compound, case, functional, remark, result
reaction of Rh(acac)2* with O* to form Rh(CH₃C(O)CHC(CH₂)O)(acac)* and OH* on the Rh(211) surface, acac: acetylacetonate, harmonic transition-state theory on RPBE//rev-vdW-DF2, "the barrier may be too low, as DFT didn't follow the whole path", "log10 of the forward rate constant in s⁻¹ at 200 °C, per site at unit coverages -3.1; log10 of the forward rate constant in s⁻¹ at 300 °C, per site at unit coverages -0.4; log10 of the forward rate constant in s⁻¹ at 400 °C, per site at unit coverages 1.5; log10 kb (s⁻¹ per site, unit coverages) at 300 °C -2.4"
reaction Ru(Cp)* + O* → Ru(cyclo[CCHCHCHCH])* + OH* on Ru(10-15), -, harmonic transition-state theory on RPBE//rev-vdW-DF2, "the barrier may be far too high, as the path may not begin at the reactant's lowest pose", "log10 of the forward rate constant in s⁻¹ at 200 °C, per site at unit coverages -2.6; log10 of the forward rate constant in s⁻¹ at 300 °C, per site at unit coverages 0.1; log10 of the forward rate constant in s⁻¹ at 400 °C, per site at unit coverages 2.0; log10 kb (s⁻¹ per site, unit coverages) at 300 °C 4.6"
the reaction CH3CH(CH2)OH* → CH2CH(CH2)OH* + H* on Ir(111), -, harmonic transition-state theory on r2SCAN+rVV10//rev-vdW-DF2, the same calculation in rev-vdW-DF2 missed its lab check on barriers, "log10(kf/s⁻¹) at 200 °C 8.4; log10(kf/s⁻¹) at 300 °C 9.1; log10(kf/s⁻¹) at 400 °C 9.6; log10 kb (s⁻¹ per site, unit coverages) at 300 °C 5.0"
Zn(C₂H₅)₂* dissociation into Zn(C₂H₅)* and C₂H₅* on Mo(110), -, harmonic transition-state theory on rev-vdW-DF2, this method missed its lab check on barriers; the saddle has no imaginary mode on a rigid slab; it probably has a faster way to split, "log10(kf/s⁻¹) at 200 °C 12.4; log10(kf/s⁻¹) at 300 °C 12.4; log10(kf/s⁻¹) at 400 °C 12.4; log10 kb (s⁻¹ per site, unit coverages) at 300 °C 5.2; log10 of the reactive sticking coefficient at 300 °C 0.0"